| Formula | Symmetry | System | Functional | (012) surface energy γ for the lowest-energy termination at the barium-rich limit [J m-2] |
|---|---|---|---|---|
| BaZnO2 | P3121 | face: (0 1 2), rich: Ba | DFT-r2SCAN | 0.84 |